Calculated properties

SrCaSn (space group F-43m); r2SCAN with spin-orbit coupling; overall uniaxial spin fraction at the conduction band minimum in r²SCAN 33 %; r2SCAN VBM valley splitting 0.000 meV
Rb2AuSn (space group P-4m2); r2SCAN with spin-orbit coupling; overall uniaxial spin fraction at the conduction band minimum in r²SCAN 50 %; r2SCAN VBM valley splitting 0.000 meV
Tl3BiSe3 (space group R3m); r2SCAN with spin-orbit coupling; overall uniaxial spin fraction at the conduction band minimum in r²SCAN 50 %; r2SCAN VBM valley splitting 0.000 meV
Bi2ZnTiO6 (space group P4mm); r2SCAN with spin-orbit coupling; overall uniaxial spin fraction at the conduction band minimum in r²SCAN 50 %; r2SCAN VBM valley splitting 0.000 meV